rutile GeO2 in P42/mnm, Al on Ge's site next to a vacancy of O, charge 0, spin 1/2, about C2v symmetry, nucleus: Ge with 5 O at 1.83 to 1.90 Å, with the most spin, mean of 2 alike by DD-PBE0 on HSE06 geometries (remark: this charge is never the stable one) => quadrupole coupling eQVzz/h of ⁷³Ge 19.5 MHz, net spin on the atom (in its Voronoi cell) 0.233 electrons